Simulation summary

Task: estimate the MACE-MPA-0+D3(BJ) (machine-learned potential) result for orthorhombic Al3BAs4 (Amm2).
Answer: volume per atom 20.5 Å³ per atom